Simulation summary

Pd5InP (113) (P4/mmm)
functional: r2SCAN
work function Φ: 4.64 eV

Nb2Co (I4/mcm), (100) surface, no spin
functional: r2SCAN
work function Φ: 4.03 eV

Y3HfAs4 (201) (Cmmm)
functional: r2SCAN
work function Φ: 3.51 eV

LaAgIn5 (P4/mmm), (001) surface
functional: r2SCAN+rVV10
work function Φ: 4.06 eV

ScTe2 (011) (Immm)
functional: r2SCAN+rVV10
work function Φ: 5.47 eV

NiIr3Si2 (210) (P21/m), no spin
functional: r2SCAN
work function Φ: 5.10 eV

YCu2Ge2 (112) (I4/mmm)
functional: PBEsol
work function Φ: 4.39 eV

Co2Al (01-12) (P-3m1)
functional: r2SCAN
work function Φ: 4.86 eV

Ni3S2 (R32), (10-11) surface, no spin
functional: r2SCAN
work function Φ: 4.65 eV

SrPd5 (11-21) (P6/mmm)
functional: r2SCAN+rVV10
work function Φ: 4.28 eV

Ni5Pt4 (110) (I4/mmm)
functional: r2SCAN
work function Φ: 5.32 eV

MgIr2 (11-22) (P63/mmc)
functional: r2SCAN
work function Φ: 4.57 eV

LaGeBi (021) (Cmcm)
functional: r2SCAN+rVV10
work function Φ: 4.27 eV

ZrNi3Ga2 (P63/mmc), (10-12) surface
functional: r2SCAN
work function Φ: 4.07 eV

CaAg2 (121) (Imma)
functional: r2SCAN
work function Φ: 3.31 eV

Y3NiGa10 (112) (Pmmm), no spin
functional: r2SCAN
work function Φ: 4.11 eV

CaPdGe2 (111) (Cmcm)
functional: r2SCAN
work function Φ: 3.81 eV

Cu2ZrTe3 (10-1) (C2/m)
functional: PBEsol
work function Φ: 4.29 eV

PrPa2O6 (01-13) (P-3m1)
functional: r2SCAN
work function Φ: 2.78 eV

VW2Mo2 (100) (C2/m)
functional: r2SCAN
work function Φ: 4.19 eV

CaF2-type nickel disilicide (331), no spin
functional: PBEsol
work function Φ: 4.76 eV
lab value: NiSi2 (Fm-3m): work function 5.03 eV

SrAu3Ga4 (211) (P4/mmm)
functional: r2SCAN
work function Φ: 3.63 eV

Mn3Fe (012) (Pmmm)
functional: r2SCAN+rVV10
work function Φ: 4.59 eV

BaSn2 (10-11) (P-3m1)
functional: r2SCAN
work function Φ: 3.40 eV